First-principles data

intermetallic Ca2MgCoRh (C2/c, no. 15) by DFT (PBEsol) (remark: doubtful: the cell and its end members may not have kept one structure) => mixing energy relative to Ca2MgRh2 and Ca2MgCo2 in the Immm structure -3.641 meV/atom